Calculated properties

formula, symmetry, case, method, remark, result
Lu3Ni2Ge3, Cmcm, "r2SCAN structure, axes a < b < c", hybrid DFT (HSE06), -, Sharvin conductance per unit area through the (111) plane 0.297 ×10¹⁵ S/m²
reaction (MeCp)* + O* → cyclo[C(CH2)CHCHCHCH]* + OH* on Pt(111), -, -, harmonic transition-state theory on optB88-vdW//rev-vdW-DF2, "the same calculation in rev-vdW-DF2 missed its lab check on barriers; the barrier may be too low, as DFT didn't follow the whole path", "log10 of the forward reaction rate per site in s⁻¹ at unit coverages and 200 °C 4.9; log10 of the forward reaction rate per site in s⁻¹ at unit coverages and 300 °C 6.2; log10 of the forward reaction rate per site in s⁻¹ at unit coverages and 400 °C 7.2; log10(k_rev/s⁻¹) at 300 °C, per site at unit coverages 3.7"
a-SiO2 (4.1 OH/nm²), -, "surface O atom (bonded to Si, and to Zr of the adsorbate; 0.5 Å below the adsorbate-free surface's top heavy atom; one of 2 alike) beside the adsorbed product of the step O-H* + O-ZrCl3* → (O)2ZrCl2* + HCl (earlier: ZrCl4 binds at O-H and loses Cl as HCl), coverage 0.69 per nm²", r2SCAN ΔSCF on r2SCAN+rVV10 geometries, "its lab check passed, but had no case like this; one small patch, and a learned potential made the glass; the surface is metastable, as it has a lower form; the product may have lower forms", "O 1s core-level binding energy (CLBE, from the surface's pre-adsorption vacuum level, aligned to one measured peak) 537.52 eV; XPS chemical shift of O 1s from the substrate component -0.69 eV; O 1s initial-state shift vs. the substrate line -0.13 eV; final-state term of ΔEB(O 1s) relative to the substrate peak -0.56 eV"
gaseous SeH(NMe2)⁻, -, "doublet, in loosely held pieces, anion of: (dimethylamido)hydridoselenium", ωB97X-D3(BJ), -, shortest selenium–hydrogen distance 1.470 Å; d(Se–N) 4.361 Å
GaN, -, "nearest-neighbor Sc_{Ga}–V_{Ga} pair, net spin 2 μB at charge +1 and 3 μB at charge 0", DD-r2SCAN, "may be a broken-symmetry spin state; the spin is unsure; the pair isn't bound at some charges; such barriers missed their lab check, and real ones can be far lower", "classical barrier for hole capture at charge state 0 (configuration-coordinate diagram) 0.05 eV; Marcus hole-capture barrier, q = 0 0.07 eV"
oxidative attack of H2O2 on the Ge–Ge bond of the SiGe model cluster GeH(SiH3)2-GeH3 in aqueous solution, -, "3 further explicit waters, etchant at 1 mol/L, one-step oxidation", ωB97M-V/SMD//B3LYP-D4, this method missed its lab check, electronic energy ΔE of the prereaction complex referenced to the free reactants -25.2 kJ mol⁻¹; electronic energy of the post-reaction complex with respect to the separated reactants -368.6 kJ mol⁻¹
structural model 3 of SiO2 on (001)-oriented Si, -, Si atom (bonded to 4 Si at 2.39 to 2.55 Å; 0.8 Å from the defect's centre; 4.2 Å into the Si from the interface) at a Si vacancy (charge -1; spin moment 1 μB; 4.8 Å into the Si from the interface) in a stack, r2SCAN ΔSCF on HSE06 geometries, atoms' shifts narrowly missed their lab check; one small model of the interface; the mean of any spin-split line; atoms move off their sites; the frozen core made Si's shifts 12% too large in test molecules, Si 2p core-level shift relative to the same atom in the defect-free structure 0.21 eV
"interstitial O in a metal/insulator/metal stack of amorphous SiO2 between W(110) electrodes, with 1.8 more O per nm²", -, "1.2 Å from the electrode's outer plane at interface 1, 8.8×10¹³ per cm²", DFT (r2SCAN), one site in one model; only its sign was checked against measurements, "ΔΦB,n (> 0 when the effective work function increases) 0.08 eV"
bare W(110), -, "Ru atom (in C5H5Ru; bonded to 5 C, and to 4 W of the surface) of the adsorbed product of the step RuCp2 → Ru(C5H5)* + C5H5*, coverage 0.88 per nm²", r2SCAN ΔSCF on r2SCAN+rVV10 geometries, not checked against measurements; the product may have lower forms; less sure for a transition metal in a compound, "core-level Ru 3d5/2 binding-energy shift (relative to Ru bonded to 10 C in gaseous RuCp2, after adding the adsorbate-free surface's work function) -1.23 eV; initial-state part of the Ru 3d5/2 shift (relative to Ru bonded to 10 C in gaseous RuCp2, after adding the adsorbate-free surface's work function) 1.82 eV; final-state (screening) part of the Ru 3d5/2 shift (relative to Ru bonded to 10 C in gaseous RuCp2, after adding the adsorbate-free surface's work function) -3.05 eV"
reaction AlCpCl2* → AlCl2* + (Cp)* on Al-terminated Al3Ta(110), -, -, RPBE//rev-vdW-DF2, this method puts whole depositions too far uphill, reaction energy for separately adsorbed reactants and products 0.26 eV
cleavage of the Si–N bond of the silicon nitride cluster model Si(NH2)F2-NH2 by HF in aqueous solution, -, "3 further explicit waters, etchant at 1 mol/L, associative path", ωB97M-V/SMD//B3LYP-D4, this method missed its lab check, "ΔE(IM3, adduct) relative to separated reactants -129.0 kJ mol⁻¹; electronic energy of the fourth transition state relative to the separated reactants (Si-F forms) -100.2 kJ/mol; IM4 adduct electronic energy relative to the sum of the isolated reactant energies -186.3 kJ mol⁻¹; electronic energy of the 5th TS (Si-N bond breaks) minus the sum of the electronic energies of the isolated reactants -122.9 kJ mol⁻¹; electronic energy of the post-reaction complex with respect to the separated reactants -147.7 kJ mol⁻¹"
gaseous Ru(cod), -, "name: (1,5-cyclooctadiene)ruthenium", ωB97M-V//ωB97X-D3(BJ), -, energy change of the cation on relaxation from the neutral geometry -0.20 eV